Relaxed structures from a DFT study of COOH adsorbed on Al/Ru-terminated RuAl(110)

They can include metastable forms and reference structures, such as a clean host or a free molecule. Learned potentials proposed many of the starting structures, and made any amorphous part.

A slab (Al32CHO2Ru32), relaxed in rev-vdW-DF2 with the first 32 atoms held:
68
Lattice="10.3674 0 0 -3.4558 9.7744 0 0 0 22.5" pbc="T T F"
Ru 0.864 1.222 6
Al 3.456 1.222 6
Ru 6.048 1.222 6
Al 8.639 1.222 6
Al 0 3.665 6
Ru 2.592 3.665 6
Al 5.184 3.665 6
Ru 7.776 3.665 6
Ru -0.864 6.109 6
Al 1.728 6.109 6
Ru 4.32 6.109 6
Al 6.912 6.109 6
Al -1.728 8.553 6
Ru 0.864 8.553 6
Al 3.456 8.553 6
Ru 6.048 8.553 6
Al 0 0 8.116
Ru 2.592 0 8.116
Al 5.184 0 8.116
Ru 7.776 0 8.116
Ru -0.864 2.444 8.116
Al 1.728 2.444 8.116
Ru 4.32 2.444 8.116
Al 6.912 2.444 8.116
Al -1.728 4.887 8.116
Ru 0.864 4.887 8.116
Al 3.456 4.887 8.116
Ru 6.048 4.887 8.116
Ru -2.592 7.331 8.116
Al 0 7.331 8.116
Ru 2.592 7.331 8.116
Al 5.184 7.331 8.116
Ru 0.871 1.221 10.205
Al 3.462 1.23 10.22
Ru 6.057 1.225 10.217
Al 8.64 1.217 10.201
Al 5.173 3.65 10.164
Al 0 3.659 10.206
Ru 2.586 3.669 10.203
Ru 7.775 3.673 10.238
Ru -0.878 6.101 10.249
Al 1.722 6.122 10.198
Ru 4.314 6.109 10.202
Al 6.904 6.111 10.25
Al -1.737 8.549 10.228
Ru 6.051 8.549 10.208
Ru 0.864 8.564 10.202
Al 3.452 8.564 10.214
Ru 7.787 0.033 12.313
Ru -0.812 2.372 12.289
Al 1.785 2.422 12.344
Ru 4.375 2.503 12.297
Ru 0.941 4.865 12.277
Al 3.466 4.914 12.337
Al -0.012 7.339 12.309
Ru 2.554 7.342 12.3
Al 5.101 7.381 12.268
Al -3.421 9.717 12.328
Ru -0.838 9.769 12.303
Al 5.19 0.029 12.356
Al 6.947 2.467 12.359
Al -1.605 4.775 12.375
Ru 6.004 4.904 12.393
Ru 7.679 7.294 12.387
C 7.017 5.766 13.904
O -2.012 5.756 13.958
H 5.517 6.061 15.027
O 6.492 6.085 15.111

A slab (Al32CHO2Ru32), relaxed in rev-vdW-DF2 with the first 32 atoms held:
68
Lattice="10.3674 0 0 -3.4558 9.7744 0 0 0 22.5" pbc="T T F"
Ru 0.864 1.222 6
Al 3.456 1.222 6
Ru 6.048 1.222 6
Al 8.639 1.222 6
Al 0 3.665 6
Ru 2.592 3.665 6
Al 5.184 3.665 6
Ru 7.776 3.665 6
Ru -0.864 6.109 6
Al 1.728 6.109 6
Ru 4.32 6.109 6
Al 6.912 6.109 6
Al -1.728 8.553 6
Ru 0.864 8.553 6
Al 3.456 8.553 6
Ru 6.048 8.553 6
Al 0 0 8.116
Ru 2.592 0 8.116
Al 5.184 0 8.116
Ru 7.776 0 8.116
Ru -0.864 2.444 8.116
Al 1.728 2.444 8.116
Ru 4.32 2.444 8.116
Al 6.912 2.444 8.116
Al -1.728 4.887 8.116
Ru 0.864 4.887 8.116
Al 3.456 4.887 8.116
Ru 6.048 4.887 8.116
Ru -2.592 7.331 8.116
Al 0 7.331 8.116
Ru 2.592 7.331 8.116
Al 5.184 7.331 8.116
Ru 0.874 1.225 10.217
Al 3.456 1.216 10.2
Ru 6.055 1.221 10.204
Al 8.646 1.229 10.22
Al -0.01 3.65 10.164
Ru 2.592 3.673 10.238
Al 5.185 3.659 10.206
Ru 7.77 3.668 10.203
Ru -0.869 6.109 10.202
Al 1.721 6.111 10.249
Ru 4.306 6.101 10.249
Al 6.906 6.121 10.198
Ru 0.868 8.549 10.207
Al 3.447 8.549 10.229
Al -1.731 8.565 10.215
Ru 6.048 8.564 10.201
Ru 2.604 0.033 12.313
Ru 4.372 2.37 12.288
Al 6.97 2.421 12.343
Ru -0.808 2.502 12.298
Al -1.715 4.913 12.337
Ru 6.127 4.864 12.277
Al 5.173 7.338 12.309
Ru 7.739 7.341 12.299
Al -0.082 7.381 12.269
Al 1.764 9.715 12.327
Ru 4.347 9.768 12.303
Al 0.008 0.028 12.356
Al 1.763 2.467 12.359
Al 3.581 4.773 12.377
Ru 0.823 4.906 12.393
Ru 2.496 7.291 12.388
C 1.835 5.767 13.906
O 3.174 5.755 13.959
H 0.336 6.065 15.032
O 1.311 6.09 15.113

A slab (Al32CHO2Ru32), relaxed in rev-vdW-DF2 with the first 32 atoms held:
68
Lattice="10.3674 0 0 -3.4558 9.7744 0 0 0 22.5" pbc="T T F"
Ru 0.864 1.222 6
Al 3.456 1.222 6
Ru 6.048 1.222 6
Al 8.639 1.222 6
Al 0 3.665 6
Ru 2.592 3.665 6
Al 5.184 3.665 6
Ru 7.776 3.665 6
Ru -0.864 6.109 6
Al 1.728 6.109 6
Ru 4.32 6.109 6
Al 6.912 6.109 6
Al -1.728 8.553 6
Ru 0.864 8.553 6
Al 3.456 8.553 6
Ru 6.048 8.553 6
Al 0 0 8.116
Ru 2.592 0 8.116
Al 5.184 0 8.116
Ru 7.776 0 8.116
Ru -0.864 2.444 8.116
Al 1.728 2.444 8.116
Ru 4.32 2.444 8.116
Al 6.912 2.444 8.116
Al -1.728 4.887 8.116
Ru 0.864 4.887 8.116
Al 3.456 4.887 8.116
Ru 6.048 4.887 8.116
Ru -2.592 7.331 8.116
Al 0 7.331 8.116
Ru 2.592 7.331 8.116
Al 5.184 7.331 8.116
Ru 0.876 1.213 10.208
Al 3.47 1.232 10.203
Ru 6.059 1.201 10.247
Al 8.651 1.234 10.213
Al -0.004 3.654 10.21
Ru 2.585 3.667 10.203
Al 5.189 3.65 10.195
Ru 7.774 3.672 10.214
Ru -0.855 6.1 10.213
Al 1.733 6.105 10.194
Ru 4.339 6.094 10.215
Al 6.927 6.122 10.216
Al -1.733 8.533 10.195
Al 3.451 8.528 10.212
Ru 6.039 8.56 10.203
Ru 0.865 8.569 10.262
Ru 2.516 0.028 12.259
Al 10.321 0.011 12.337
Al 6.914 2.445 12.344
Ru -0.868 2.465 12.313
Al 1.713 2.473 12.34
Ru 4.3 2.501 12.282
Ru 0.842 4.89 12.293
Al 3.425 4.914 12.331
Ru 6.035 4.878 12.286
Al 0.019 7.334 12.338
Al 5.219 7.322 12.33
Ru -2.568 7.352 12.311
Ru 4.328 9.763 12.27
Al 8.624 4.903 12.355
Ru 2.626 7.336 12.375
Al 5.107 0.074 12.478
C 2.238 8.155 14.168
O 1.855 9.377 14.31
H 2.672 6.601 15.129
O 2.412 7.521 15.338

A slab (Al32CHO2Ru32), relaxed in rev-vdW-DF2 with the first 32 atoms held:
68
Lattice="10.3674 0 0 -3.4558 9.7744 0 0 0 22.5" pbc="T T F"
Ru 0.864 1.222 6
Al 3.456 1.222 6
Ru 6.048 1.222 6
Al 8.639 1.222 6
Al 0 3.665 6
Ru 2.592 3.665 6
Al 5.184 3.665 6
Ru 7.776 3.665 6
Ru -0.864 6.109 6
Al 1.728 6.109 6
Ru 4.32 6.109 6
Al 6.912 6.109 6
Al -1.728 8.553 6
Ru 0.864 8.553 6
Al 3.456 8.553 6
Ru 6.048 8.553 6
Al 0 0 8.116
Ru 2.592 0 8.116
Al 5.184 0 8.116
Ru 7.776 0 8.116
Ru -0.864 2.444 8.116
Al 1.728 2.444 8.116
Ru 4.32 2.444 8.116
Al 6.912 2.444 8.116
Al -1.728 4.887 8.116
Ru 0.864 4.887 8.116
Al 3.456 4.887 8.116
Ru 6.048 4.887 8.116
Ru -2.592 7.331 8.116
Al 0 7.331 8.116
Ru 2.592 7.331 8.116
Al 5.184 7.331 8.116
Ru 0.862 1.221 10.214
Al 3.462 1.225 10.204
Ru 6.048 1.223 10.211
Al 8.633 1.215 10.171
Ru 2.576 3.675 10.215
Al 5.175 3.664 10.214
Ru 7.775 3.664 10.213
Ru -0.851 6.098 10.214
Al 1.728 6.11 10.203
Ru 4.319 6.111 10.216
Al 6.912 6.117 10.204
Al -1.727 8.545 10.214
Ru 0.866 8.553 10.216
Al 3.459 8.557 10.214
Ru 6.048 8.555 10.211
Al 0 3.667 10.279
Ru 7.819 0.064 12.299
Al 1.737 2.412 12.299
Ru 4.31 2.432 12.3
Al 6.891 2.476 12.347
Al 3.451 4.871 12.347
Ru 6.03 4.917 12.292
Al 8.606 4.887 12.298
Al -0.014 7.322 12.346
Ru 2.58 7.316 12.291
Ru 7.767 7.32 12.299
Al 5.159 7.372 12.341
Al -3.42 9.767 12.349
Ru -0.831 9.768 12.292
Al 1.774 9.765 12.341
Ru -0.861 2.451 12.446
Ru 0.865 4.891 12.433
C -0.328 3.201 14.24
O 0.403 4.226 14.398
H 9.082 1.859 15.141
O -0.736 2.631 15.392
